{"compound": "orthorhombic DyPdGe", "space_group": "Pmmn", "method": "r²SCAN", "ρλ along the worst axis [×10⁻¹⁶ Ω m²]": 41.6}